crystal; symmetry; case; functional; remark; ionization potential [eV]
Rb2CuTaSe4; Fddd; (010) surface, 13.8 Å film; hybrid DFT (HSE06); -; 4.99
K₂NaNbO₄ (100) surface; No. 82; 14.3 Å thin film; DFT (PBEsol); -; 5.52
KLi₂F₃ (100) surface; No. 139; 7.5 Å thin film; r2SCAN+D3(BJ); -; 7.56
Ge₃C (112̄0) surface; No. 166; 3.6 Å thin film; hybrid DFT (HSE06); -; 4.67
RaGa₂Br₆; No. 146; free-standing 2D crystal, 4 monolayers; rVV10; doubtful; 6.84
In₃Al₂P₃As₂ (100) surface; No. 44; 6.1 Å thin film; DFT (PBEsol); -; 5.08
silver tantalate (100) surface; No. 127; 11.0 Å thin film; DFT-LDA; -; 6.57
In3AsSSe2; Pmn21; (100) surface, 10.3 Å film; BEEF-vdW; -; 5.64
Sr₂N₂Cl (010) surface; No. 15; 8.1 Å thin film; DFT (PBEsol); -; 1.83
Rb₂ZnAsH (100) surface; No. 11; 13.4 Å thin film; hybrid DFT (HSE06); -; 2.62
wolframite-type scandium orthoniobate (110) surface; -; 7.3 Å thin film; hybrid DFT (HSE06); -; 7.73
CdZn₂S₂Se (112̄0) surface; No. 160; 5.9 Å thin film; hybrid DFT (HSE06); -; 6.55
GaAlB2P4; Cm; (010) surface, 5.2 Å film; BEEF-vdW; -; 5.69
BaSrSeTe (112̄0) surface; No. 160; 4.6 Å thin film; WC; -; 4.47
InGaTe₃ (001) surface; No. 14; 16.6 Å thin film; hybrid DFT (HSE06); -; 5.57
Sr₂NiO₃Cl; -; (100)-oriented slab, ca. 8 Å thick, outermost nickel exchanged for cobalt; hybrid DFT (HSE06); -; 5.82